Calculated properties

Calculations on tetragonal AgCuAl2S4(100) (No. 82) (slab: large) with the study of adsorption in HSE06 (starting from r2SCAN's structures) yield a HSE06 adsorption energy of CO of -0.52 eV.